Computed values

| Compound | Symmetry | observed | Functional | Result |
|---|---|---|---|---|
| A15 trimolybdenum silicide | - | Young's modulus 304.11 GPa, C11 505 GPa (single crystal, nanoindentation), C44 130 GPa (single crystal, nanoindentation) | DFT (r2SCAN) | Hill-averaged shear modulus G_H 140.9 GPa; Hill Young's modulus E_H 359.1 GPa; c11 497.5 GPa; c12 148.5 GPa; c44 122.1 GPa; polycrystalline Poisson's ratio ν (Hill average) 0.274 |
| YIn3N4 | Pm-3m | - | DFT-LDA | Hill-averaged shear modulus G_H 110.8 GPa; Hill Young's modulus E_H 276.7 GPa; c11 314.6 GPa; c12 118.0 GPa; c44 120.0 GPa |